Calculations on ThNiAs$_{2}$ in P4/nmm, No. 129 with r²SCAN+rVV10 yield a work of adhesion to Mg(0001) (r2SCAN+rVV10) of 2.16 J/m^2 and a wetting ratio with the magnesium (0001) surface calculated using r2SCAN with the rVV10 van der Waals correction of 1.524.

Calculations on LiNi$_{4}$Zn$_{8}$ in I4/mmm, No. 139 (partner: Mg(0001), face: (1 1 0)) with r²SCAN+rVV10 yield a work of adhesion to Mg(0001) (r2SCAN+rVV10) of 2.26 J/m^2 and a wetting ratio with the magnesium (0001) surface calculated using r2SCAN with the rVV10 van der Waals correction of 1.595.

Calculations on Er$_{2}$OsAl$_{3}$ in P6$_{3}$/mmc, No. 194 (partner: Mg(0001), face: (0 0 1)) with r²SCAN+rVV10 yield a work of adhesion to Mg(0001) (r2SCAN+rVV10) of 2.20 J/m^2 and a wetting ratio with the magnesium (0001) surface calculated using r2SCAN with the rVV10 van der Waals correction of 1.554.

With r²SCAN+rVV10, we obtain for Zr$_{5}$N$_{2}$ in C2/c, No. 15 a work of adhesion to Mg(0001) (r2SCAN+rVV10) of 2.69 J/m^2.

Calculations on V3C2 in Cmcm with r²SCAN+rVV10 yield a work of adhesion to Mg(0001) (r2SCAN+rVV10) of 2.36 J/m^2 and a wetting ratio with the magnesium (0001) surface calculated using r2SCAN with the rVV10 van der Waals correction of 1.667.

Calculations on MgZn$_{3}$Te$_{4}$ in I$\bar{4}$2m, No. 121 with r²SCAN+rVV10 yield a work of adhesion to Mg(0001) (r2SCAN+rVV10) of 0.63 J/m^2, an interfacial energy γ with the magnesium (0001) surface calculated using r2SCAN+rVV10 of 0.51 J/m^2 and a wetting ratio with the magnesium (0001) surface calculated using r2SCAN with the rVV10 van der Waals correction of 0.447.

Calculations on PrOs$_{2}$Si$_{2}$ in I4/mmm, No. 139 (partner: Mg(0001)) with r²SCAN+rVV10 yield a work of adhesion to Mg(0001) (r2SCAN+rVV10) of 2.06 J/m^2 and a wetting ratio with the magnesium (0001) surface calculated using r2SCAN with the rVV10 van der Waals correction of 1.458.

With r²SCAN+rVV10, we obtain for Sr$_{3}$MgO in Pm$\bar{3}$m, No. 221 a work of adhesion to Mg(0001) (r2SCAN+rVV10) of 1.02 J/m^2 and a wetting ratio with the magnesium (0001) surface calculated using r2SCAN with the rVV10 van der Waals correction of 0.717.

Calculations on La2AlSb4 in P-4m2 with r²SCAN+rVV10 yield a work of adhesion to Mg(0001) (r2SCAN+rVV10) of 1.03 J/m^2 and a wetting ratio with the magnesium (0001) surface calculated using r2SCAN with the rVV10 van der Waals correction of 0.724.

Calculations on ScHf$_{5}$ in P$\bar{6}$2m, No. 189 with r²SCAN+rVV10 yield a work of adhesion to Mg(0001) (r2SCAN+rVV10) of 2.73 J/m^2 and a wetting ratio with the magnesium (0001) surface calculated using r2SCAN with the rVV10 van der Waals correction of 1.926.

Calculations on Sc2TeS in R3m with r²SCAN+rVV10 yield a work of adhesion to Mg(0001) (r2SCAN+rVV10) of 1.00 J/m^2 and a wetting ratio with the magnesium (0001) surface calculated using r2SCAN with the rVV10 van der Waals correction of 0.704.

With r²SCAN+rVV10, we obtain for Er$_{6}$Al$_{2}$Ge$_{7}$ in C2/m, No. 12 a work of adhesion to Mg(0001) (r2SCAN+rVV10) of 1.59 J/m^2 and a wetting ratio with the magnesium (0001) surface calculated using r2SCAN with the rVV10 van der Waals correction of 1.125.